Simulation summary

r2SCAN meta-GGA run on Hf₆RhSn₂ in P-62m, no. 189, Nb-on-Hf substitution (13-fold site), 1 in 18 finished: unit-cell parameter a = 7.954 Å, lattice parameter c = 3.441 Å, average bond length at the dopant site (13 nearest neighbors) = 3.190 Å, lattice volume change on a per-atom basis = -0.687 %
MS1 run on gamma′-Co₃Nb finished: density of electronic states g(E) within roughly 0.4 eV on either side of the Fermi level = 0.642 states/eV per atom
HSE06 hybrid DFT run on Au₂Yb in I4/mmm, no. 139, (110)-oriented surface, 5.2 Å film finished: computed energy band gap = 0.00 eV
DFT (PBEsol) run on RuTa₈ in I4/mmm, no. 139 finished: density of electronic states g(E) within roughly 0.2 eV on either side of the Fermi level = 0.993 states/eV per atom
HSE06 hybrid DFT run on GaLa₃O in P4/mmm, no. 123 (remark: doubtful: it includes the strain energy of another functional's geometry) finished: E_f = -1.34 eV per atom
DFT (PBEsol) run on AgMnPd₁₄ in P4/mmm, no. 123, neutral missing Pd atom (site 1 of 5), 32-atom cell finished: density of electronic states g(E) within roughly 0.4 eV on either side of the Fermi level = 1.334 states/eV per atom, near-EF spin polarization = 5.05 %, net spin magnetization integrated over the cell = 10.52 μ_B, maximum local spin moment = 3.964 μ_B
DFT (PBEsol) run on Ge₄Si₇Sn in Cm, no. 8 finished: E_f = 0.06 eV per atom
TASK run on MgTe in R-3m, sheet, 1 layer finished: electron affinity χ = 1.76 eV